Simulation summary

Within transition-state theory on r2SCAN+rVV10, the reaction [C4H9O3P]H* + HfCp2Me2 → [C4H9O3P]Hf(C5H5)2Me* + CH4 (HfCp2Me2 = bis(cyclopentadienyl)dimethylhafnium) at a full inhibitor layer of butylphosphonic acid (bound by BuPO3H2 + OH* → PC4H10O3* + H2O; 3.4 per nm²), less one molecule per cell, on amorphous SiO2 surface bearing 4.1 OH groups per nm² (1.45 nm² cell, gas at 10 Pa) (remark: not checked against measurements; one patch of a glass that a learned potential made; the slab has a lower form; with estimated vibrations) is found to have an Arrhenius activation energy for reaction from the adsorbed state (250 °C) of 0.64 eV, a base-10 logarithm of the Arrhenius A factor for reaction from the adsorbed precursor state in s⁻¹ at 250 °C of 11.7, a log10 k_fwd (k_fwd in s⁻¹, adsorbed reactant) at 250 °C of 5.5, a log10 of the back-reaction rate constant in s⁻¹ at 250 °C of -16.2, an Arrhenius activation energy of the gaseous product's desorption step, 250 °C of 0.17 eV and a log10 of the prefactor of desorption of the gaseous product in s⁻¹ at 250 °C of 12.6.